Calculated properties

We ran r²SCAN+rVV10 on cesium potassium telluride (CsK3Te2) [Pmc21, no. 26] and found that its ⟨q_Bader⟩(Cs) is 0.72 e, its ⟨q_Bader⟩(K) is 0.77 e and its ⟨q_Bader⟩(Te) is -1.52 e.
When NbMoZn4 [F-43m] is calculated with r2SCAN meta-GGA, the ⟨q_Bader⟩(Nb) is 0.90 e, the ⟨q_Bader⟩(Mo) is 0.06 e and the ⟨q_Bader⟩(Zn) is -0.24 e.